DFT-r2SCAN run on orthorhombic intermetallic RhPt₅ in No. 65, -3% biaxial strain in the (010) plane finished: unit-cell parameter a = 3.796 Å, b-axis lattice constant = 12.23 Å, c lattice constant = 3.801 Å, ρ = 20.30 g/cm3, avg. NN distance rNN = 2.686 Å, minimum first-shell distance around Pt = 2.686 Å
DFT-r2SCAN run on orthorhombic intermetallic Ru₂Cu₂Zn₃Cd in No. 69, +2% biaxial strain in the (001) plane finished: unit-cell parameter a = 6.914 Å, b-axis lattice constant = 8.061 Å, c lattice constant = 8.043 Å, ρ = 9.450 g/cm3, avg. NN distance rNN = 2.652 Å, minimum first-shell distance around Zn = 2.652 Å
DFT-r2SCAN run on cubic intermetallic MgAuAl in No. 216 finished: unit-cell parameter a = 6.190 Å, ρ = 6.951 g/cm3, avg. NN distance rNN = 2.680 Å, mean Al–neighbor distance (4 nearest neighbors) = 2.680 Å
DFT-r2SCAN run on tetragonal PbSnSe₂ (lead tin selenide) in No. 123 finished: unit-cell parameter a = 4.316 Å, c lattice constant = 6.103 Å, ρ = 7.068 g/cm3, avg. NN distance rNN = 3.052 Å